Simulation summary

| compound | symmetry | case | theory | remark | isotropic hyperfine coupling A_iso of the ⁷³Ge nucleus [MHz] | anisotropic ⁷³Ge hyperfine coupling constant b (A∥ = a + 2b) [MHz] |
|---|---|---|---|---|---|---|
| rutile GeO₂ | P4₂/mnm | pair made of Si on the Ge site and As on the Ge site, charge 0, spin 1/2, about C2v symmetry, nucleus: Ge with 6 O at 1.87 to 1.92 Å, 2.93 Å from the atom with the most spin | HSE06 | this charge is never the stable one; the isotropic part lacks core polarization | -21.6 | 0.04 |
| Ge | - | interstitial C, at the measured lattice, charge +1, spin 1/2, about C2v symmetry, nucleus: Ge with 4 Ge at 2.43 to 2.45 Å, 5.54 Å from the atom with the most spin, mean of 4 alike | HSE06 | the isotropic part lacks core polarization | -3.12 | -0.61 |